Calculations on In vacancy decorated with 2 H atoms near the amorphous HfO2/amorphous In2O3 interface (a-In2O3 side of interface 1, d = 3.0 Å) with r2SCAN meta-GGA (remark: one site in one model; one charge is only metastable; the glass itself may hold the carrier; includes a wider rearrangement of the stack; the same calculation in HSE06 missed its lab check) yield a transition level above valence band of amorphous In2O3 (+2/+1) of -0.60 eV and a transition level above valence band of amorphous In2O3 (+1/0) of 1.67 eV.